## wurtzite GaN (P6_3mc, #186), zinc–vacancy defect pair (Zn_Ga–V_N), ground-state structure at each charge state q
HSE06 hybrid DFT results
remark: not checked against measurements
minimum principal component of the elastic dipole tensor for q = 0 (positive = expansive): -1.7 eV
intermediate eigenvalue of the elastic dipole tensor in charge state 0 (positive for lattice expansion): -1.7 eV
P1 in the 0 charge state (elastic dipole principal values ordered P1 ≥ P2 ≥ P3, positive for dilatation of the crystal): -0.5 eV

## 4H-SiC (P6_3mc, #186), oxygen–scandium defect pair (O_C–Sc_Si), ground-state structure at each charge state q
DD-r2SCAN results
remark: not checked against measurements
lowest of the three principal elastic dipole components, charge +1, Fermi level pinned to the VBM (positive = lattice dilation): 0.1 eV
intermediate principal value of the elastic dipole tensor (positive = expansive) for charge state +1, Fermi level at the VBM: 10.1 eV
largest principal value of the elastic dipole tensor in charge state +1 with the Fermi level at the VBM (positive for lattice expansion): 16.9 eV

## sapphire (Al2O3), magnesium–yttrium defect pair (Mg_Al–Y_Al), ground-state structure at each charge state q
DD-r2SCAN results
remark: not checked against measurements
lowest of the three principal elastic dipole components, charge -1, Fermi level pinned to the VBM (positive = lattice dilation): 19.1 eV
intermediate principal value of the elastic dipole tensor (positive = expansive) for charge state -1, Fermi level at the VBM: 36.0 eV
largest principal value of the elastic dipole tensor in charge state -1 with the Fermi level at the VBM (positive for lattice expansion): 39.2 eV

## monoclinic HfO2 (P2_1/c, #14), barium–carbon defect pair (Ba_Hf–C_O), ground-state structure at each charge state q
DD-r2SCAN results
remark: not checked against measurements
lowest of the three principal elastic dipole components, charge +2, Fermi level pinned to the VBM (positive = lattice dilation): 14.6 eV
intermediate principal value of the elastic dipole tensor (positive = expansive) for charge state +2, Fermi level at the VBM: 24.2 eV
largest principal value of the elastic dipole tensor in charge state +2 with the Fermi level at the VBM (positive for lattice expansion): 35.5 eV